Computed values

Ru(CO)2 on O-precovered Ru(0001) (9.8 O/nm²), 1.02 nm² cell by rev-vdW-DF2 (remark: this method missed its lab check on clean surfaces; a ligand is bound by another atom than usual) → change in adsorption energy relative to the clean surface (positive = weaker binding) 1.08 eV
the reaction Rh(C2H4)2(acac)* → Rh(CH3C(O)CHC(CH2)O)(C2H4)2* + H* on Rh(111) precovered with 15.9 Si per nm², 1.57 nm² cell, acac: acetylacetonate by RPBE//rev-vdW-DF2 → reverse reaction barrier with respect to separately adsorbed products 1.69 eV, transition-state energy relative to the gas-phase reactant 2.54 eV
non-crystalline In–Ga–Zn oxide with [In]:[Ga]:[Zn] = 1:3:6, O atom (bonded to 2 Ga and 1 Zn; 1.87 Å from the defect) at an O vacancy holding two H (charge +2; as one H on metal and a hydroxyl; the missing O was bonded to 1 Ga and 3 Zn; nearest metals Ga at 1.6 Å, Zn at 2.1 Å, Zn at 2.1 Å, Zn at 2.6 Å and In at 3.4 Å) by HSE06 on r2SCAN geometries (remark: such values missed their lab check; a learned potential made the glass) → ¹⁷O quadrupolar coupling constant C_Q 3.78 MHz
MgO (space group Fm-3m), Al on Mg's site next to F on O's site, charge 0, atom: Al with 5 O at 1.92 to 2.22 Å, part of the defect by r2SCAN ΔSCF (remark: such values missed their lab check, which had only other elements) → Al 2p XPS chemical shift vs. Al on the Mg site (q = +1) -2.53 eV, initial-state term of ΔEB(Al 2p) (reference: Al on the Mg site, defect charge +1) -1.77 eV, final-state contribution to the Al 2p core-level shift relative to Al on the Mg site in charge state +1 -0.76 eV
substitutional C on the Si site with added H near the SiO2/4H-SiC{0001} interface, 1.4 Å into the 4H-SiC from interface 2, the C face, (000-1), of 4H-SiC against SiO2 by r²SCAN (remark: one site in one model; includes a wider rearrangement of the stack; its depth differs with its charge; not checked against measurements) → H binding energy at fixed charge state q = +2 (free-atom reference, positive = bound) 1.77 eV
O-deficient site (V_O) with added N close to the a-HfO2/a-In2O3 interface, 2.0 Å into the amorphous HfO2 from interface 1 by TASK (remark: one site in one model; the passivant doesn't stay bonded at the defect; the defect moves or rebonds away from this site; includes a wider rearrangement of the stack; the same calculation in HSE06 missed its lab check) → +5/+4 CTL referenced to the VBM of amorphous In2O3 0.54 eV
model 2 of the amorphous SiO2/amorphous InGaZnO4 heterostructure, O vacancy with added 2 F (charge 0; 1.8 Å into the amorphous SiO2 from the interface; nearest its centre are F at 1.0 Å, Si at 1.6 Å and F at 1.8 Å) in a stack by PBEsol on HSE06 geometries (remark: atoms' shifts narrowly missed their lab check; one small model of the interface) → defect-induced O 1s BE shift in the initial-state approximation (one atom, 4.5 Å from the defect center) 0.06 eV
Nb4N3 (space group I4/mmm), Os impurity, rich limits set by the pure elements or spontaneous vacancies, ignoring other compounds by RPBE on r2SCAN geometries (remark: not checked against measurements) → equilibrium Ea for interstitial diffusion from the ground-state site, Nb-rich 5.87 eV, equilibrium Ea for interstitial diffusion from the ground-state site, N-rich 7.24 eV
Ti substituting for Ni at the Σ5 (310)[001] symmetric tilt grain boundary in fluorite NiSi2, one solute atom per 0.92 nm² by RPBE (remark: not checked against measurements; the solute relaxes over 1 Å off that site) → segregation energy from its most stable form, off the lattice sites beside an empty Ni site, in bulk NiSi2 (negative if bound) (most stable site) -1.79 eV
reaction Sc(Me-amd)Cp2* → ScCp2* + Me-amd* on Al/Sc-terminated Al3Sc(111) precovered with 2.0 (Cp) per nm², 2.03 nm² cell, Me-amd: N,N'-dimethylacetamidinate by RPBE//rev-vdW-DF2 (remark: the barrier may be too high, as the path starts above the reactants' lowest state; the layer rearranges into a higher form than its reference, and a lower one may exist; DFT didn't follow the whole path; the reactant is unbound in this method, so this means little) → intrinsic activation energy of the surface step, from the adsorbed reactant 3.33 eV
InGaZnO4 (R3m) with F on 1% of the O sites (4.9×10²⁰ cm⁻³), crystal with Ga and Zn in separate layers, periodic array of neutral dopants, site beside 1 Ga and 3 Zn, at the undoped r2SCAN lattice, site symmetry 3m, no spin-orbit coupling by TASK on r2SCAN geometries (remark: not checked against measurements; another form is close in energy, and other methods may prefer it) → height of the Fermi level above the conduction band bottom for rigid-band doping of the pure crystal to the same free-electron density 0.714 eV, Fermi-level density of states N(EF) for the same number of electrons in rigid host bands 1.2e+21 per eV per cm³
hexagonal wurtzite Al0.67Sc0.33N(0001) slab between the Ti-terminated (111) surfaces of two TiN electrodes shorted together, 8 cation planes thick, ordered alloy with zigzag chains of the rarer cation, rock-salt TiN strained to fit the film, single domain, with Mg in place of all the outermost cations at its top interface, polarized away from the top interface by RPBE on r2SCAN+rVV10 geometries (remark: not checked against measurements; the electrode is strained by up to 5.6%) → top-interface n-type SBH change from its stoichiometric value 0.80 eV